| Formula | Symmetry | System | Theory | Remark | Result |
|---|---|---|---|---|---|
| aluminium nitride (AlN) | P63mc, no. 186 | Ge on Al's site at the I1 stacking fault on (0001), net charge +1 e | r²SCAN | - | Bader charge of Ge at the site nearest the fault plane 2.07 e; nearest-neighbour distance of Ge at the site closest to the fault plane 1.872 angstrom; QTAIM charge of Ge at a site remote from the fault 2.08 e; nearest-neighbor distance of Ge far from the fault 1.872 angstrom |
| α-quartz germanium(IV) oxide | P3121, no. 152 | V_Ge center, net charge -4 e | r²SCAN | - | Q_Ge (Bader, single atom at r = 3.6 Å from the defect centre) 2.49 e; average net Bader charge of 2 oxygen atoms at a distance of 3.9 Å from the defect centre -1.25 e; average net Bader charge of 2 germanium atoms at a distance of 4.3 Å from the defect centre 2.49 e; average net Bader charge of 2 oxygen atoms at a distance of 4.3 Å from the defect centre -1.24 e; Q_O (Bader, single atom at r = 4.7 Å from the defect centre) -1.27 e; average net Bader charge of 2 oxygen atoms at a distance of 4.8 Å from the defect centre -1.27 e |
| alpha-aluminum(III) oxide | - | Ge_Al center, charge -1, atom: Ge with 6 O at 2.07 to 2.30 Å, part of the defect | r²SCAN | - | ground-state partial charge on germanium from Bader analysis 1.36 e |
| germanium (Ge) | - | nearest-neighbor As_Ge–C_Ge pair, -1 charge state, lattice parameters fixed at experimental values | r²SCAN | - | average net Bader charge of 3 germanium atoms at a distance of 2.6 Å from the defect centre 0.45 e; average net Bader charge of 3 germanium atoms at a distance of 3.4 Å from the defect centre 0.09 e; average net Bader charge of 5 germanium atoms at a distance of 3.9 Å from the defect centre -0.01 e; average net Bader charge of 3 germanium atoms at a distance of 4.7 Å from the defect centre -0.01 e; average net Bader charge of 2 germanium atoms at a distance of 4.9 Å from the defect centre -0.01 e; average net Bader charge of 3 germanium atoms at a distance of 5.4 Å from the defect centre -0.01 e |
| GaN | P63mc | Ge on Ga's site at the I1 stacking fault on (0001), charge +1 | r²SCAN | - | Bader charge of Ge at the site nearest the fault plane 2.07 e; nearest-neighbour distance of Ge at the site closest to the fault plane 1.88 angstrom; QTAIM charge of Ge at a site remote from the fault 2.07 e; nearest-neighbor distance of Ge far from the fault 1.881 angstrom |
| alpha-quartz SiO2 | P3221 | Ge on Si's site next to S on O's site, charge 0, atom: Ge with 3 O at 1.74 to 1.75 Å and 1 S at 2.14 Å, part of the defect | r²SCAN | - | ground-state partial charge on germanium from Bader analysis 2.30 e |
| gallium(III) antimonide (GaSb) | F-43m, no. 216 | Ge on Sb's site at the antiphase boundary on (110), net charge -1 e | r²SCAN (VASP) | - | Bader charge of Ge at the site nearest the fault plane -0.2 e; d_min(Ge–Ga) at the site closest to the fault plane 2.466 angstrom; distance of the Ge atom from its nominal position when occupying the site nearest the fault plane 0.01 angstrom; QTAIM charge of Ge at a site remote from the fault -0.3 e; shortest nearest-neighbour distance d(Ge–Ga) at a site remote from the fault 2.455 angstrom; Ge off-site displacement (far from the fault plane) 0.01 angstrom |
| bare Si0.5Ge0.5(100), with buckled dimers (p(2×2)) | - | surface Ge atom (bonded to 3 Si; level with the surface's top heavy atom) | r²SCAN on r²SCAN+rVV10 geometries | one random arrangement of the alloy | initial-state Bader charge of Ge (no core hole) -0.05 e; final-state Bader charge of Ge, including the core-hole charge -0.41 e |
| carborundum (SiC) | F-43m, no. 216 | Ge on Si's site at the extrinsic stacking fault on (111), net charge 0 e | r²SCAN | - | Bader charge of Ge at the site nearest the fault plane 1.57 e; nearest-neighbour distance of Ge at the site closest to the fault plane 1.954 angstrom; QTAIM charge of Ge at a site remote from the fault 1.54 e; nearest-neighbor distance of Ge far from the fault 1.956 angstrom; relaxation volume far from the fault 3.0 Å³ |
| Ge on Ta's site in amorphous Ta4N5 | - | mean over sites | r²SCAN | a learned potential made the glass | Bader effective charge of Ge, positive for electron loss 1.04 e; atomic volume of Ge from Bader analysis 13.3 Å³; Ge magnetic moment 0.0 μ_B; shortest Ge–X distance (X = any atom) 1.88 angstrom |
| single Ge atom inserted into an amorphous SiN:H network with 20 at.% H | - | charge 0 e, most stable site in each amorphous cell, cell-averaged | r²SCAN | the glass is a bond-switching model; the guest binds to a flaw of the glass in some cells | Bader effective charge of Ge, positive for electron loss 0.84 e; total spin moment M_tot 0 μ_B |
| gallium monophosphide (GaP) | F-43m, no. 216 | Ge on P's site at the intrinsic stacking fault on (111), net charge -1 e | r²SCAN (VASP) | - | Bader charge of Ge at the site nearest the fault plane -0.4 e; d_min(Ge–Ga) at the site closest to the fault plane 2.373 angstrom; distance of the Ge atom from its nominal position when occupying the site nearest the fault plane 0.01 angstrom; QTAIM charge of Ge at a site remote from the fault -0.4 e; shortest nearest-neighbour distance d(Ge–Ga) at a site remote from the fault 2.369 angstrom; Ge off-site displacement (far from the fault plane) 0.00 angstrom |
| gallium monoarsenide (GaAs) | F-43m, no. 216 | Ge on Ga's site at the antiphase boundary on (110), after a lateral shift from the ideal structure, charge state +1 | r²SCAN (VASP) | - | Bader charge of Ge at the site nearest the fault plane 0.3 e; d_min(Ge–As) at the site closest to the fault plane 2.456 angstrom; distance of the Ge atom from its nominal position when occupying the site nearest the fault plane 0.00 angstrom; QTAIM charge of Ge at a site remote from the fault 0.5 e; shortest nearest-neighbour distance d(Ge–As) at a site remote from the fault 2.455 angstrom; Ge off-site displacement (far from the fault plane) 0.00 angstrom |
| Ge interstitial in a-Ti42C17N41 | - | initial guess: largest voids, structure relaxed, mean across sites | r²SCAN | a learned potential made the glass | Bader effective charge of Ge at the easiest hop's saddle, positive for electron loss 0.53 e; Ge Bader volume in the transition state for the lowest-barrier migration hop 17.3 Å³; on-site magnetic moment of germanium at the saddle point of the lowest-activation-energy hop 0.0 μ_B; closest-atom distance from Ge at the transition state of the lowest-barrier diffusion hop 1.89 angstrom |